DFT results

[r²SCAN+rVV10] indium monoselenide in Pnnm, No. 58, (010) surface, Se-terminated, with In beneath: direction-averaged surface stress (tensile positive) = 0.8 N/m
[DFT-r2SCAN] intermetallic Ni₂TaAl in Fm3̄m, No. 225, (100) surface, terminated by a half-occupied layer of Ni, with TaAl beneath: direction-averaged surface stress (tensile positive) = 2.9 N/m
[DFT-r2SCAN] Hf2Pd in I4/mmm, (001) surface, ending in half a plane of Pd over Hf: direction-averaged surface stress (tensile positive) = 1.2 N/m
[DFT-r2SCAN] thorium platinum germanide ThPt₂Ge₂ in P4/nmm, No. 129, (112) surface, PtGe-terminated, with Th₂Pt₂Ge₂ beneath: direction-averaged surface stress (tensile positive) = 1.5 N/m